| crystal | symmetry | theory | mean atoms-in-molecules (AIM) basin volume for Hf [Å^3] | mean atoms-in-molecules (AIM) basin volume for Ti [Å^3] | mean atoms-in-molecules (AIM) basin volume for Sn [Å^3] | mean atoms-in-molecules (AIM) basin volume for C [Å^3] |
|---|---|---|---|---|---|---|
| ordered Hf1.5Ti0.5SnC | P3m1, #156 | DFT (r2SCAN) | 13.7 | 10.2 | 27.1 | 14.2 |